Simulation summary

crystal & case & functional & remark & result \\
\hline
amorphous HfO2 with 6.7 OH per nm² & reaction [C2H5O]* + HfCl4 → Cl* + [C2H5O]HfCl3 at a full inhibitor layer of ethanol (bound by EtOH + OH* → C2H5O* + H2O; 5.9 per nm²), less one molecule per cell,, 1.19 nm² cell, gas at 10 Pa & transition-state theory on rev-vdW-DF2//r2SCAN+rVV10 & not checked against measurements; from a constrained structure, not a true saddle; in the adsorbed product the ligand only bridges to the surface; one patch of a glass that a learned potential made; the separated products may be too high; the top may be a constrained point on the way into the layer; with estimated vibrations & log10 of the net turnover frequency in s⁻¹ at 150 °C, neglecting competing reactions 1.8; log10 of the net turnover frequency in s⁻¹ at 250 °C, neglecting competing reactions 1.3; log10 of the net turnover frequency in s⁻¹ at 350 °C, neglecting competing reactions 1.0 \\
methyl-terminated amorphous SiO2 with residual OH (2.8 Si-CH3 and 1.4 OH per nm²), a model of SiOCH & reaction O-H* + GeCl4 → O-GeCl3* + HCl, 1.45 nm² cell, gas at 10 Pa & transition-state theory on optB88-vdW//r2SCAN+rVV10 & r2SCAN+rVV10 missed its lab check on sticking probabilities; one patch of a glass that a learned potential made; the slab may have a lower form & log10 of the net turnover frequency in s⁻¹ at 150 °C, neglecting competing reactions -5.8; log10 of the net turnover frequency in s⁻¹ at 250 °C, neglecting competing reactions -4.8; log10 of the net turnover frequency in s⁻¹ at 350 °C, neglecting competing reactions -4.1; log10 of the net turnover frequency in s⁻¹ at 450 °C, neglecting competing reactions -3.6 \\
OH-terminated amorphous TiO2 (4.1 OH nm⁻²) & reaction C2H5O* → C2H4 + O* + H* at a full inhibitor layer of ethanol (bound by EtOH + OH* → C2H5O* + H2O; 4.1 per nm²), 1.46 nm² cell & transition-state theory on rev-vdW-DF2//r2SCAN+rVV10 & r2SCAN+rVV10 missed its lab check on layers' densities and losses; one patch of a glass that a learned potential made; the loss may only thin the layer & log10 of the net turnover frequency in s⁻¹ at 150 °C, neglecting competing reactions -4.9; log10 of the net turnover frequency in s⁻¹ at 250 °C, neglecting competing reactions -1.6; log10 of the net turnover frequency in s⁻¹ at 350 °C, neglecting competing reactions 0.6; log10 of the net turnover frequency in s⁻¹ at 450 °C, neglecting competing reactions 2.3 \\
OH-terminated amorphous Ta2O5 (4.7 OH nm⁻²) & reaction Ru(tmm)(CO)3 → Ru(tmm)(CO)2* + CO (Ru(tmm)(CO)3 = tricarbonyl(trimethylenemethane)ruthenium) at a full inhibitor layer of trimethoxy(propyl)silane (bound by Si(nPr)(OMe)3 + H* → SiC5H13O2* + CH4O; 1.6 per nm²), less one molecule per cell,, 1.27 nm² cell, gas at 10 Pa & transition-state theory on optB88-vdW//r2SCAN+rVV10 & not checked against measurements; an unconfirmed saddle; one patch of a glass that a learned potential made; the slab has a lower form; with estimated vibrations & log10 of the net turnover frequency in s⁻¹ at 150 °C, neglecting competing reactions -10.0; log10 of the net turnover frequency in s⁻¹ at 250 °C, neglecting competing reactions -8.2; log10 of the net turnover frequency in s⁻¹ at 350 °C, neglecting competing reactions -7.0 \\
amorphous Si3N4 with 4.3 NH2 and 4.3 NH per nm², carrying the product of Ru(dmbd)(CO)3 → Ru(dmbd)(CO)2* + CO & reaction Ru(dmbd)(CO)2* + H2 → Ru(dmbd)(CO)(H2)* + CO (with the co-reactant's H-H bond parted), 1.16 nm² cell, gas at 10 Pa & transition-state theory on optB88-vdW//r2SCAN+rVV10 & not checked against measurements; its edge-sharing tetrahedra may be unusually reactive; one patch of a glass that a learned potential made; the ligand could probably leave far faster unaided; the slab has a lower form; with estimated vibrations & log10 of the net turnover frequency in s⁻¹ at 150 °C, neglecting competing reactions -21.5; log10 of the net turnover frequency in s⁻¹ at 250 °C, neglecting competing reactions -16.9; log10 of the net turnover frequency in s⁻¹ at 350 °C, neglecting competing reactions -13.8; log10 of the net turnover frequency in s⁻¹ at 450 °C, neglecting competing reactions -11.5 \\
bare TiN(100) & reaction [Cl]* + Ru(EtCp)2 → EtCp* + [Cl]Ru(EtCp) (Ru(EtCp)2 = bis(ethylcyclopentadienyl)ruthenium) at a full inhibitor layer of dichlorodimethylsilane (bound by SiMe2Cl2 → SiC2H6Cl* + Cl*; 1.7 per nm²), less one molecule per cell,, 1.78 nm² cell, gas at 10 Pa & transition-state theory on r2SCAN+rVV10 & not checked against measurements; with estimated vibrations & log10 of the net turnover frequency in s⁻¹ at 150 °C, neglecting competing reactions -30.6; log10 of the net turnover frequency in s⁻¹ at 250 °C, neglecting competing reactions -23.2; log10 of the net turnover frequency in s⁻¹ at 350 °C, neglecting competing reactions -19.1 \\
bare Ru(0001) & reaction RuO4 → RuO4* (between the inhibitors) at a full inhibitor layer of CF3COOH (bound by CF3COOH → C2O2F3* + ½ H2; 6.3 per nm²), 1.57 nm² cell, gas at 10 Pa & transition-state theory on rev-vdW-DF2//r2SCAN+rVV10 & not checked against measurements; from a constrained structure, not a true saddle; the inhibitors move aside, over an unknown barrier; the top may be a constrained point on the way into the layer; with estimated vibrations & log10 of the net turnover frequency in s⁻¹ at 150 °C, neglecting competing reactions -35.9; log10 of the net turnover frequency in s⁻¹ at 250 °C, neglecting competing reactions -28.9; log10 of the net turnover frequency in s⁻¹ at 350 °C, neglecting competing reactions -24.2 \\
hydroxylated monoclinic ZrO2(-111) facet bearing 4.5 bridging OH groups per square nanometer & reaction O-H* + Hf(NMe2)4 → O-Hf(NMe2)3* + HNMe2 (Hf(NMe2)4 = tetrakis(dimethylamido)hafnium), 1.33 nm² cell, gas at 10 Pa & transition-state theory on rev-vdW-DF2//r2SCAN+rVV10 & this method missed its lab check on sticking probabilities; includes a rearrangement of the surface & log10 of the net turnover frequency in s⁻¹ at 150 °C, neglecting competing reactions 4.1; log10 of the net turnover frequency in s⁻¹ at 250 °C, neglecting competing reactions 4.1; log10 of the net turnover frequency in s⁻¹ at 350 °C, neglecting competing reactions 4.0; log10 of the net turnover frequency in s⁻¹ at 450 °C, neglecting competing reactions 3.9 \\
clean (110) surface of molybdenum & reaction C5H13O2Si* + H2O → C5H14O3Si + H* at a full inhibitor layer of trimethoxy(propyl)silane (bound by Si(nPr)(OMe)3 → SiC5H13O2* + CH2O* + ½ H2; 2.0 per nm²), 1.54 nm² cell, gas at 10 Pa & transition-state theory on r2SCAN+rVV10 & this method missed its lab check on layers' densities and losses; a higher saddle may lie on the way; a lower path may exist; the loss may only thin the layer; with estimated vibrations & log10 of the net turnover frequency in s⁻¹ at 150 °C, neglecting competing reactions -15.5; log10 of the net turnover frequency in s⁻¹ at 250 °C, neglecting competing reactions -12.3; log10 of the net turnover frequency in s⁻¹ at 350 °C, neglecting competing reactions -10.1; log10 of the net turnover frequency in s⁻¹ at 450 °C, neglecting competing reactions -8.4 \\
dimerized Si(100)-(2×1) surface saturated with one H atom per dimer atom & reaction Si-H* + RuCp2 → Si-Ru(C5H5)* + CpH (RuCp2 = bis(cyclopentadienyl)ruthenium), 1.18 nm² cell, gas at 10 Pa & transition-state theory on HSE06-D3(BJ)//r2SCAN+rVV10 & r2SCAN+rVV10 missed its lab check on sticking probabilities & log10 of the net turnover frequency in s⁻¹ at 150 °C, neglecting competing reactions -15.2; log10 of the net turnover frequency in s⁻¹ at 250 °C, neglecting competing reactions -11.5; log10 of the net turnover frequency in s⁻¹ at 350 °C, neglecting competing reactions -9.4; log10 of the net turnover frequency in s⁻¹ at 450 °C, neglecting competing reactions -7.9 \\
bare W(110) & reaction HfCp(NMe2)3 → Hf(C5H5)(NMe2)2* + NMe2* (HfCp(NMe2)3 = (cyclopentadienyl)tris(dimethylamido)hafnium) at a full inhibitor layer of trimethoxy(phenyl)silane (bound by SiPh(OMe)3 → SiC9H13O3* + ½ H2; 1.3 per nm²), 1.48 nm² cell, gas at 10 Pa & transition-state theory on rev-vdW-DF2//r2SCAN+rVV10 & not checked against measurements; from a constrained structure, not a true saddle; the final products' energy is unknown; with estimated vibrations & log10 of the net turnover frequency in s⁻¹ at 150 °C, neglecting competing reactions -37.5; log10 of the net turnover frequency in s⁻¹ at 250 °C, neglecting competing reactions -31.7; log10 of the net turnover frequency in s⁻¹ at 350 °C, neglecting competing reactions -27.7 \\
clean (0001) surface of cobalt & reaction Hacac → C5H7O2* + H* (by C-H scission; Hacac = acetylacetone (enol)), 0.84 nm² cell, gas at 10 Pa & transition-state theory on rev-vdW-DF2//r2SCAN+rVV10 & this method missed its lab check on sticking probabilities; assumes that the H is carried off & log10 of the net turnover frequency in s⁻¹ at 150 °C, neglecting competing reactions 4.4; log10 of the net turnover frequency in s⁻¹ at 250 °C, neglecting competing reactions 4.3; log10 of the net turnover frequency in s⁻¹ at 350 °C, neglecting competing reactions 3.8; log10 of the net turnover frequency in s⁻¹ at 450 °C, neglecting competing reactions 3.1 \\